Calculated properties

At the DFT (PBEsol) level, WTeO6 (P21/c) (remark: doubtful) shows a minimum pair distance r_min around W sites of 1.897 Å. According to GW (G₀W₀@PBE), Si2CO6 (C2) has a calculated minimum direct band gap of 9.048 eV. At the GW (G₀W₀@PBEsol) level, Sn2ZrTiO6 (Fm-3m) shows a calculated minimum direct band gap of 2.139 eV. According to DFT (PBEsol), Sn2Zn3O5 (R3m) has a crystallographic density Dx of 6.159 g cm⁻³, a mean NN distance of 2.059 Å, a lattice parameter a of 3.255 Å, a lattice parameter c of 45.27 Å and a mean Sn-site bond distance (CN = 4) of 2.296 Å.